AgLuPd<sub>2</sub> (space group P4/mmm) by HSE06 → stiffness matrix element C13 94.79 GPa, stiffness matrix element C33 182.6 GPa, stiffness matrix element C44 51.59 GPa, Poisson's ratio from the Hill-averaged bulk and shear moduli 0.322, longitudinal sound speed in the polycrystalline material 3.963 km s⁻¹, isotropic aggregate V<sub>S</sub> 2.029 km s⁻¹
ordered AlTe<sub>0.5</sub>Se<sub>0.5</sub> (space group R3m) by evGW@r2SCAN → calculated bandgap energy 2.06 eV
Ruddlesden-Popper barium orthostannate by PBEsol (remark: without LO-TO splitting) → highest Γ-point phonon frequency 601 cm-1
anti-CdI2-type Ti2O (space group P-3m1), +2% uniaxial strain along [1-100], other dimensions held by LDA (remark: without LO-TO splitting) → highest Γ-point phonon frequency 516 cm-1
AsIn<sub>4</sub>N<sub>2</sub>P (space group Pm), +2.25% shear, axes [010] and [001] by MS-PBEl → electronic density of states near the Fermi level (within about 0.2 eV) 0.137 states/eV per atom
B<sub>6</sub>PSb<sub>5</sub> (space group P31m) by r2SCAN → heat of formation 0.22 eV per atom
ordered Hf<sub>0.5</sub>Zr<sub>0.5</sub>O<sub>2</sub> (space group I-4m2), ε<sub>biax</sub> = -0.75% in the (001) plane by GLLB-SC → calculated bandgap energy 7.33 eV
ordered Mg<sub>0.75</sub>Hg<sub>0.25</sub>Te (space group P-43m), pressurized to 4 GPa by PBEsol (remark: without LO-TO splitting) → highest Γ-point phonon frequency 296 cm-1
Al<sub>2</sub>SSe<sub>3</sub>Zn (space group Cm) by PBEsol → mean atomic volume 22.6 A^3/atom
stannite Cu<sub>2</sub>HgS<sub>4</sub>Sn, -1% [110] uniaxial strain by vdW-DF → E(ε) − E(0) 0.431 meV/atom, uniaxial stress (tension positive) -0.581 GPa
AcF<sub>2</sub>I (space group P-3m1) by HSE06+D3(BJ) → calculated bandgap energy 5.34 eV
ordered Ga<sub>0.25</sub>Al<sub>0.75</sub>P<sub>0.25</sub>Sb<sub>0.75</sub> (space group R3m) by r2SCAN → lattice constant a 4.250 Å, unit-cell edge length c 41.64 Å, crystal density 4.184 g/cm³, mean nearest-neighbour (NN) spacing 2.554 Å
Pd<sub>6</sub>Sc<sub>4</sub>TiV (space group C2/m) by PBEsol (remark: doubtful: the cell and its end members may not have kept one structure) → enthalpy of mixing ΔH<sub>mix</sub> from the Cmmm end members Sc<sub>2</sub>TiPd<sub>3</sub> and Sc<sub>2</sub>VPd<sub>3</sub> -6.604 meV/atom
Pt<sub>2</sub>SSe<sub>5</sub>Ta (space group P3m1), pressurized to 2 GPa by HISS+SOC → electronic density of states near the Fermi level (within about 0.2 eV) 0.200 states/eV per atom
AgO<sub>2</sub>Sc (space group P6<sub>3</sub>/mmc), ε<sub>biax</sub> = -0.5% in the (0001) plane by r2SCAN → electron effective mass 0.59 m0
cubic double perovskite strontium aluminum niobate, ε<sub>biax</sub> = -1% in the (110) plane by DD-r2SCANH → calculated bandgap energy 5.46 eV